Simulation summary

hydroxylated α-Al2O3(0001), with 15.3 bridging OH per nm², band of the bend of OH bonded to two Al (the 3rd highest in wavenumber of 4 such; 2 modes per cell) at the reacting site before the step Ru(chd)(CO)3 → Ru(chd)(CO)2* + CO (chd = 1,3-cyclohexadiene), 1.4 nm² cell by DFT-PBEsol (remark: not checked against measurements; less sure, as it couples to atoms that were held) -> IR intensity per cell with the field normal to the surface 4.7 km/mol
SiO2(101) (α-cristobalite, 4.9 single silanols/nm²), band of the Si-O stretch of O bonded to Hf and Si (mixed with the Hf-O stretch of O bonded to Hf and Si; motion of the slab's own bonds; one mode per cell) at the reacting site after the step O-Hf(C5H5)(OH)2* + H2O → O-Hf(OH)3* + CpH (earlier: HfCp(NMe2)3 binds at O-H and loses NMe2 as HNMe2, then H2O replaces the grafted group's NMe2 with OH, releasing HNMe2 (twice)), A_cell = 1.6 nm² by DFT-PBEsol (remark: not checked against measurements; the product may have lower forms) -> IR intensity per cell with the field normal to the surface 190 km/mol